Calculated properties

Q: What does HISS give for H interstitial in 1:1:2 (In:Ga:Zn) amorphous In-Ga-Zn oxide (sample-averaged, EF = CBM, ½H2 reference) (remark: a learned potential made the glass; not checked against measurements)?
A: The formation energy at the most stable site (charge +1) is -0.68 eV and the formation energy at the most stable site (charge -1, counting only the hydride at -1) is 0.19 eV.

Task: estimate the HISS result for interstitial H in amorphous In-Ga-Zn oxide (In:Ga:Zn = 5:1:6) (mean over samples, Fermi level at the conduction band minimum, against ½H2) (remark: a learned potential made the glass; not checked against measurements).
Answer: formation energy at the most stable site (charge +1) -0.91 eV and formation energy at the most stable site (charge -1, counting only the hydride at -1) 0.44 eV

Task: estimate the hybrid DFT (HSE06) result for H interstitial in 4:1:1 (In:Ga:Zn) amorphous In-Ga-Zn oxide (174-atom cell, configuration 6, Fermi energy at the conduction band edge, ½H2 reference) (remark: a learned potential made the glass; not checked against measurements).
Answer: formation energy at the most stable site (charge +1) -1.84 eV and formation energy at the most stable site (charge -1, counting only the hydride at -1) 0.84 eV

Task: estimate the hybrid DFT (HSE06) result for oxygen vacancy (V_O) in low-density amorphous InGaZnO4 (ρ = 5.24 g/cm³) (168-atom cell, configuration 3, Fermi energy at the conduction band edge, ½O2 reference) (remark: a learned potential made the glass; not checked against measurements; corrected for the glass's own relaxation).
Answer: formation energy at the most stable site (charge +2) 1.84 eV

Task: estimate the DFT (r2SCAN) result for H_i defect in amorphous Ga-Zn oxide, cation ratio Ga:Zn = 1:5 (150-atom cell, configuration 6, Fermi energy at the conduction band edge, ½H2 reference) (remark: a learned potential made the glass; not checked against measurements; corrected for the glass's own relaxation).
Answer: formation energy at the most stable site (charge +1) -1.14 eV

Q: What does DFT (r2SCAN) give for H_i defect in amorphous Ga-Zn oxide, cation ratio Ga:Zn = 5:1 (174-atom cell, configuration 2, Fermi energy at the conduction band edge, ½H2 reference) (remark: a learned potential made the glass; not checked against measurements)?
A: The formation energy at the most stable site (charge +1) is -0.28 eV and the formation energy at the most stable site (charge -1, counting only the hydride at -1) is 0.40 eV.

Q: What does hybrid DFT (HSE06) give for H interstitial in 5:1:3 (In:Ga:Zn) amorphous In-Ga-Zn oxide (168-atom cell, configuration 1, Fermi energy at the conduction band edge, ½H2 reference) (remark: a learned potential made the glass; not checked against measurements)?
A: The formation energy at the most stable site (charge +1) is -1.34 eV, the formation energy at the most stable site (charge -1, counting only the hydride at -1) is 0.57 eV and the formation energy at the most stable site (charge -1, as a hydroxyl beside two trapped electrons) is 0.55 eV.

Task: estimate the HSE06 (relaxed in HSE06) result for H interstitial in amorphous In2O3 (180-atom cell, configuration 2, Fermi energy at the conduction band edge, ½H2 reference) (remark: a learned potential made the glass; not checked against measurements; includes a lasting rearrangement of the glass).
Answer: formation energy at the most stable site (charge -1, as a hydroxyl beside two trapped electrons) 0.57 eV

Q: What does DD-PBE0 give for O-site vacancy in the amorphous phase of Ga2O3 (180-atom cell, configuration 6, Fermi energy at the conduction band edge, ½O2 reference) (remark: a learned potential made the glass; not checked against measurements)?
A: The formation energy at the most stable site (charge 0) is 3.04 eV.

Q: What does HISS give for interstitial H in amorphous In-Ga-Zn oxide (In:Ga:Zn = 2:1:2) (161-atom sample no. 6, Fermi level at the conduction band minimum, against ½H2) (remark: a learned potential made the glass; not checked against measurements)?
A: The formation energy at the most stable site (charge +1) is -0.89 eV, the formation energy at the most stable site (charge -1, counting only the hydride at -1) is 0.66 eV and the formation energy at the most stable site (charge -1, as a hydroxyl beside two trapped electrons) is -0.48 eV.

Task: estimate the HISS result for H_i defect in amorphous In-Ga oxide, cation ratio In:Ga = 3:1 (180-atom cell, configuration 6, Fermi energy at the conduction band edge, ½H2 reference) (remark: a learned potential made the glass; not checked against measurements; includes a lasting rearrangement of the glass).
Answer: formation energy at the most stable site (charge -1, as a hydroxyl beside two trapped electrons) 0.01 eV

Task: estimate the HSE06 (relaxed in HSE06) result for H interstitial in 1:4:1 (In:Ga:Zn) amorphous In-Ga-Zn oxide (174-atom cell, configuration 8, Fermi energy at the conduction band edge, ½H2 reference) (remark: a learned potential made the glass; not checked against measurements).
Answer: formation energy at the most stable site (charge +1) -0.69 eV and formation energy at the most stable site (charge -1, counting only the hydride at -1) 0.43 eV